Calculated properties

CH3CH* + O* → CH2CH* + OH* on Rh(100)
functional: r2SCAN+rVV10//rev-vdW-DF2
remark: not checked against measurements
reaction energy (each species adsorbed separately): -0.35 eV